DFT results

- ordered VSe₀.₂₅S₀.₇₅ (space group Pm): vdW-DF-C09 average DOS within approximately ±0.4 eV of the Fermi level 0.872 states/eV per atom
- Ca₂Pt₃CuAs₄ (space group C222): DFT-PBEsol average DOS within approximately ±0.4 eV of the Fermi level 0.344 states/eV per atom